Computed values

Calculations on AlVC2 (R3m) with PW91 (remark: doubtful: it includes the strain energy of another functional's geometry) yield a heat of formation of 0.07 eV per atom.

Calculations on trigonal MgB₂H₈ (P3̄m1) with r2SCAN+rVV10 (remark: doubtful: it includes the strain energy of another functional's geometry) yield a heat of formation of -0.14 eV per atom.

Calculations on CsPbCl3 (I4/mcm) with optB86b-vdW (remark: doubtful: it includes the strain energy of another functional's geometry) yield a heat of formation of -1.71 eV per atom.

Calculations on Ta2WC3 (Cmcm) with r2SCAN+D3(BJ) (remark: doubtful: it includes the strain energy of another functional's geometry) yield a heat of formation of -0.42 eV per atom.